(100)-oriented tetragonal IrPd₃ surface (I4/mmm, No. 139), 5.8 Å thick film | GGA-PBEsol | D(E) averaged from about 0.2 eV below to about 0.2 eV above EF 1.861 states/eV per atom